{"formula": "hexacoordinate site on the (01-12) face of GaF3", "case": "reaction Ga* + 3 F* + 2 CH3OH(g) → Ga vacancy + GaF(OCH3)2(g) + 2 HF(g) at a top Ga atom (originally bonded to 6 F), 2.01 nm² cell", "xc": "HSE06-D3(BJ)//r2SCAN+rVV10", "remark": "r2SCAN+rVV10 missed its lab check on which materials etch", "ΔE_overall per atom removed [eV]": 4.56}
{"formula": "6-fold site of α-AlF3(01-12)", "case": "reaction Al* + 3 F* + 2 Hacnac(g) → Al vacancy + AlF(acnac)2(g) + 2 HF(g) (acnac = 4-iminopent-2-en-2-olate) at a top Al atom (originally bonded to 6 F), 1.92 nm² cell", "xc": "ωB97M-V//r2SCAN+rVV10", "remark": "r2SCAN+rVV10 missed its lab check on which materials etch", "ΔE_overall per atom removed [eV]": 4.63}
{"formula": "bulk ZnF2", "sg": "P42/mnm", "case": "etch reaction ZnF2(s) + DME(g) → ZnF2(DME)(g) (DME = 1,2-dimethoxyethane)", "xc": "rev-vdW-DF2//r2SCAN+rVV10", "remark": "only r2SCAN+rVV10 has a lab check's verdict", "ΔE_overall per atom removed [eV]": 1.23}
{"formula": "fluorinated (-111) facet of m-ZrO2 carrying 18.0 F per square nanometre", "case": "reaction Zr* + 4 F* + 2 HCl(g) → Zr vacancy + ZrF2Cl2(g) + 2 HF(g) at a top Zr atom (originally bonded to 6 F; already out on the surface, 6.4 Å from its lattice site), in a rebuilt form of the surface, 1.33 nm² cell", "xc": "r2SCAN+rVV10", "remark": "this method missed its lab check on which materials etch; the surface has many rebuilt forms, and lower ones may exist; the surface is metastable, as it has a lower form", "ΔE_overall per atom removed [eV]": 2.92}
{"formula": "hexacoordinate site on the (100) face of ScF3", "case": "reaction Sc* + 3 F* + 3 HBr(g) → Sc vacancy + ScBr3(g) + 3 HF(g) at a top Sc atom (originally bonded to 6 F), 1.62 nm² cell", "xc": "r2SCAN+rVV10", "remark": "this method missed its lab check on which materials etch; includes a rearrangement of the surface; the vacancy's form may be peculiar to r2SCAN+rVV10", "ΔE_overall per atom removed [eV]": 4.86}
{"formula": "β-ZrF4(100) slab with one ZrF4 unit added", "case": "reaction Zr* + 4 F* + 3 CH3OH(g) → ZrF(OCH3)3(g) + 3 HF(g) at the added Zr atom (originally bonded to 6 F), 1.54 nm² cell", "xc": "ωB97M-V//r2SCAN+rVV10", "remark": "r2SCAN+rVV10 missed its lab check on which materials etch", "ΔE_overall per atom removed [eV]": 3.33}
{"formula": "α-PdCl2(110) surface", "case": "reaction Pd* + 2 Cl* + 2 C2H6(g) → Pd vacancy + Pd(C2H5)2(g) + 2 HCl(g) at a top Pd atom (originally bonded to 4 Cl), 1.55 nm² cell", "xc": "rev-vdW-DF2//r2SCAN+rVV10", "remark": "r2SCAN+rVV10 missed its lab check on which materials etch", "ΔE_overall per atom removed [eV]": 5.81}
{"formula": "fluorinated rutile SnO2(110) (9.3 F/nm²)", "case": "reaction Sn* + 4 F* + 3 Si(CH3)3(OCH3)(g) → Sn vacancy + SnF(OCH3)3(g) + 3 SiF(CH3)3(g) at a top Sn atom (originally bonded to 5 O and 1 F), 1.29 nm² cell", "xc": "rev-vdW-DF2//r2SCAN+rVV10", "remark": "r2SCAN+rVV10 missed its lab check on which materials etch; sensitive to the slab's thickness; the last uptake includes an O atom's return to its site", "ΔE_overall per atom removed [eV]": 3.91}
{"formula": "CuI(110) slab", "case": "reaction Cu* + I* + 2 PMe3(g) → Cu vacancy + CuI(PMe3)2(g) at a top Cu atom (originally bonded to 3 I), 1.52 nm² cell", "xc": "ωB97M-V//r2SCAN+rVV10", "remark": "not checked against measurements; includes a rearrangement of the surface; the vacancy's form may be peculiar to r2SCAN+rVV10", "ΔE_overall per atom removed [eV]": 0.94}
{"formula": "fluorinated anatase TiO2(101), with 10.3 F per nm²", "case": "reaction Ti* + 4 F* + 2 HNMe2(g) → Ti vacancy + TiF2(NMe2)2(g) + 2 HF(g) at a top Ti atom (originally bonded to 4 O and 2 F), 1.16 nm² cell", "xc": "ωB97M-V//r2SCAN+rVV10", "remark": "r2SCAN+rVV10 missed its lab check on which materials etch", "ΔE_overall per atom removed [eV]": 5.36}
{"formula": "AgCl(100) slab", "case": "reaction Ag* + Cl* + pyridine(g) → Ag vacancy + AgCl(py)(g) (py = pyridine) at a top Ag atom (originally bonded to 4 Cl), 1.81 nm² cell", "xc": "r2SCAN+rVV10", "remark": "not checked against measurements; the whole slab distorted, so it may not be the real surface", "ΔE_overall per atom removed [eV]": 1.50}
{"formula": "BaF2 bulk phase", "sg": "Fm-3m", "case": "etch reaction BaF2(s) + HNMe2(g) → BaF(NMe2)(g) + HF(g)", "xc": "rev-vdW-DF2//r2SCAN+rVV10", "remark": "only r2SCAN+rVV10 has a lab check's verdict", "ΔE_overall per atom removed [eV]": 5.33}